We ran AM05 on a neutral missing La atom (v_La) in antiperovskite La3InO (40-atom supercell) and found that its density of states within about 0.4 eV of the Fermi level is 0.714 states/eV per atom.
When CoPtCu2 (I4/mmm) is calculated with DFT-PBEsol, the density of states within about 0.2 eV of the Fermi level is 1.382 states/eV per atom, the mean Fermi velocity is 2.266 10⁵ m/s, the spin polarisation near the Fermi level is -75.24 % and the largest spin moment on one atom is 1.705 μB.
We ran MACE-MPA-0 (machine-learned potential) on a CoSeS(001) slab (P213, No. 198) (5.6 Å thick) and found that its surface energy is 0.46 J/m².
When HfTiSnSe3S3 (Cm, No. 8) is calculated with r2SCAN+D3(BJ), the hole mass (harmonic mean over directions) is 0.410 m_e and the energy of mixing from HfTiSnS6 and HfTiSnSe6 in the Cm structure is 14.96 meV/atom.
When an intermetallic CoNi2Cu(11-20) slab (R-3m, No. 166) (7.4 Å thick) is calculated with PET-OMat-S (machine-learned potential), the surface energy is 2.27 J/m².
We ran DFT-PBEsol on intermetallic Co2Pt2Ni5 (C2/m, No. 12) and found that its lowest optical phonon at the zone centre (negative if imaginary) is 118.5 cm⁻¹.
We ran OFR2 on a Pb-for-Sc substitution (Pb_Sc) in barium scandium oxide (BaSc2O4) (I41/amd, No. 141) (substitution level 1/8) (remark: doubtful) and found that its net spin moment of the cell is 0.499 μB and its largest spin moment on one atom is 0.101 μB.
We ran DFT-r2SCAN on a neutral O vacancy (3-fold site) in SrFeO2Cl (C2/m) (30-atom cell) (remark: not the ground state) and found that its mean outward shift of the defect site's first shell of neighbours is 0.111 Å and its largest shift of a host atom is 0.155 Å.
We ran DFT-PBEsol on the (100) facet of titanium ruthenium oxide (TiRuO3) (P21/m, No. 11) (10.4 Å thick) and found that its electron affinity is 5.32 eV.
We ran DFT-r2SCAN on a neutral missing Al atom (v_Al) (next to 9 Al, 1 Ru and 2 Y) in intermetallic YRuAl11 (P-1, No. 2) (26-atom supercell, referenced to the pure elements) and found that its defect formation energy is 0.60 eV.
When intermetallic Ti2NbAl9 (I4/mmm, No. 139) is calculated with AM05, the density of states within about 0.4 eV of the Fermi level is 0.357 states/eV per atom.
When the (001) surface of Co2Ge (P4/nmm) (17.5 Å film) is calculated with rev-vdW-DF2, the theoretical band gap is 0.00 eV. Measurements on bulk Co2Ge (hexagonal, P63/mmc) find a band gap of 0 eV (metallic, no gap).